DFT results

| Formula | Space group | System | Functional | Result | expt. |
|---|---|---|---|---|---|
| hcp Cd | P63/mmc | -1.5% uniaxial strain along [11-20] | optPBE-vdW | lowest optical phonon at the zone centre (negative if imaginary) 16.78 cm⁻¹ | - |
| LiLa2CuO2S2 | P-4m2 | - | GGA-PBEsol | lowest optical phonon at the zone centre (negative if imaginary) 74.00 cm⁻¹; mean electronic relative permittivity 6.555; long-wavelength refractive index (mean over directions) 2.560; birefringence (extraordinary less ordinary index) -0.133 | - |
| intermetallic Pd2AgZn | #225 | at 8 GPa | HISS | lowest optical phonon at the zone centre (negative if imaginary) 162.5 cm⁻¹ | - |
| ordered Cd0.5Hg0.5Se | #160 | - | r²SCAN | lowest optical phonon at the zone centre (negative if imaginary) 18.77 cm⁻¹ | - |
| intermetallic Mo2RhNi | #47 | - | PET-OMat-S (machine-learned potential) | lowest optical phonon at the zone centre (negative if imaginary) 110.4 cm⁻¹ | - |
| gallium nitride | #160 | -1.6% biaxial strain in the (0001) plane | r²SCAN | lowest optical phonon at the zone centre (negative if imaginary) 89.14 cm⁻¹; mean electronic relative permittivity 5.383; long-wavelength refractive index (mean over directions) 2.320; birefringence (extraordinary less ordinary index) 0.049 | unstrained GaN (hexagonal, P63mc): refractive index = 2.4; unstrained GaN (wurtzite, P63mc): electronic permittivity = 5.35 (high-frequency) |
| Si2CGe | #42 | - | MACE-MPA-0 (machine-learned potential) | lowest optical phonon at the zone centre (negative if imaginary) 138.6 cm⁻¹ | - |
| rubidium lanthanum oxide (RbLaO2) | #160 | - | GGA-PBEsol | lowest optical phonon at the zone centre (negative if imaginary) 52.78 cm⁻¹; mean electronic relative permittivity 3.863; mean lattice thermal conductivity at 300 K 4.248 W/(m K); lattice thermal conductivity across the c axis at 300 K 5.133 W/(m K); lattice thermal conductivity along the c axis at 300 K 2.478 W/(m K); mean lattice thermal conductivity at 300 K with a single isotope of each element 4.258 W/(m K) | - |
| zirconium tin selenide (ZrSnSe4) | #12 | on the lattice of ZrTiSe4 | rVV10 | lowest optical phonon at the zone centre (negative if imaginary) 29.15 cm⁻¹ | - |
| lead hafnium titanium oxide (Pb2HfTiO6) | #44 | - | HSE | lowest optical phonon at the zone centre (negative if imaginary) 39.56 cm⁻¹ | - |
| ordered AlSb0.6As0.4 | #8 | +0.75% biaxial strain in the (001) plane | SevenNet-0 (machine-learned potential) | lowest optical phonon at the zone centre (negative if imaginary) 63.66 cm⁻¹ | - |
| lithium yttrium rhodium oxide (Li2YRhO4) | #10 | on the lattice of Li2ScRhO4 | GGA-PBEsol | lowest optical phonon at the zone centre (negative if imaginary) 126.3 cm⁻¹ | - |